Simulation summary

Ba2RuH6 (Fm-3m, #225), Vac_Ru^{0}, 36-atom cell, from the pure elements / BLYP / formation energy: 5.59 eV
Bi4As2S3 (P-3m1, #164) / DFT (LDA) / computed largest energy gap near the Fermi level: 0.401 eV / computed ε(lowest unoccupied) − ε(highest occupied): 0.401 eV
La2YLuO4Te2 (Amm2) / B3PW91 / volume per atom: 20.6 A^3/atom
Co5Ga4Al (P4/mmm), (101) surface, 8.3 Å film / DFT-PBEsol / total magnetic moment per atom: 0.20 μB/atom
CrRh4, (110) thin film, about 13 Å thick ({210} on the underlying cubic axes), with Ir for the outermost Rh / DFT (LDA) / DOS near EF (about ±0.2 eV): 1.441 states/eV per atom / largest on-site spin moment: 0.009 μB / spin polarization P close to the Fermi level: 12.02 %
TiV2Mn(100) surface (Immm, #71), 5.8 Å film / DFT-PBEsol / total magnetic moment per atom: 0.60 μB/atom
Cs4CuNi3As4 (P1) / DFT-r2SCAN / mass density: 4.842 g/cc / average distance from each atom to its closest neighbor: 2.694 Å / a-axis lattice constant: 7.206 Å / cell length b: 7.910 Å / lattice parameter c: 7.914 Å / mean nearest-neighbour (NN) distance of copper for a coordination number of 5: 2.407 Å
chalcopyrite ZnSiAs2, Ga_Si, 25% Ga / DFT-r2SCAN / a-axis lattice constant: 5.610 Å / lattice parameter c: 11.03 Å / ⟨dNN⟩ (dopant site, 4-fold coordination): 2.434 Å / ΔV_atom/V_atom: 1.082 %